{"formula": "Mg at the Σ19 (331)[1-10] symmetric tilt grain boundary in fcc Cu", "case": "substituting for Cu on the boundary plane, one solute atom per 1.11 nm²", "xc": "r2SCAN meta-GGA", "remark": "this method missed its lab check", "segregation energy from a substitutional site in bulk Cu (negative if bound) [eV]": -0.34}